DFT results

crystal  system  functional  remark  result
reaction Ru(chd)(CO)* → Ru(chd)* + CO* on Ru(10-11)  chd: 1,3-cyclohexadiene  harmonic transition-state theory on rev-vdW-DF2  this method missed its lab check on barriers; the barrier may be far too high, as the path may not begin at the reactant's lowest pose  log10 of the forward rate constant in s⁻¹ at 200 °C 4.3; log10 of the forward rate constant in s⁻¹ at 300 °C 6.0; log10 of the forward rate constant in s⁻¹ at 400 °C 7.2; log10 of the reverse rate constant in s⁻¹ at 300 °C, per site at unit coverages 7.2
reaction MoCp(CO)2(NO)* → Mo(CO)2(NO)* + (Cp)* on Mo(110)  -  harmonic transition-state theory on rev-vdW-DF2  this method missed its lab check on barriers; it probably has a faster way to split; DFT didn't follow the whole path  log10 of the forward rate constant in s⁻¹ at 200 °C -14.7; log10 of the forward rate constant in s⁻¹ at 300 °C -9.7; log10 of the forward rate constant in s⁻¹ at 400 °C -6.2; log10 of the reverse rate constant in s⁻¹ at 300 °C, per site at unit coverages -9.4; log10 of the probability of reaction per surface impingement from the gas at 300 °C 0.0
the reaction cyclo[C(CHC)CCCHCH]* → CCHCHC(C)CHC* on Rh(211)  -  harmonic transition-state theory on RPBE//rev-vdW-DF2  -  log10 of the forward rate constant in s⁻¹ at 200 °C 8.0; log10 of the forward rate constant in s⁻¹ at 300 °C 8.9; log10 of the forward rate constant in s⁻¹ at 400 °C 9.5; log₁₀ of the backward rate constant kb (s⁻¹) at 300 °C 5.5
reaction Zn(Me-amd)* → Zn* + Me-amd* on Ir(111)  Me-amd: N,N'-dimethylacetamidinate  harmonic transition-state theory on r2SCAN+rVV10//rev-vdW-DF2  the same calculation in rev-vdW-DF2 missed its lab check on barriers; no saddle was found on the path  log10 of the forward rate constant in s⁻¹ at 200 °C 13.0; log10 of the forward rate constant in s⁻¹ at 300 °C 13.1; log10 of the forward rate constant in s⁻¹ at 400 °C 13.1; log10 of the reverse rate constant in s⁻¹ at 300 °C, per site at unit coverages 10.2